Computed values

1. Sr₆RhAu (C2/m): r²SCAN+rVV10 interband ε2 (3 eV) 3.8, interband ε2 (5 eV) 1.9
2. La₈Mg₂Zn (C2/m): r2SCAN meta-GGA bulk modulus 32 GPa
3. SmCo₂In (Pmma): r2SCAN meta-GGA states at the Fermi level 0.63 per eV per atom
4. NbSn₂ (Fddd): r2SCAN meta-GGA electrons per atom (filled shells, Nb 4d) 4.5, band centre from the Fermi level (filled shells, Nb 4d) -2.09 eV, electrons per atom (filled shells, Sn 5s) 1.4, band centre from the Fermi level (filled shells, Sn 5s) -7.21 eV, electrons per atom (filled shells, Sn 5p) 2.5, band centre from the Fermi level (filled shells, Sn 5p) -2.87 eV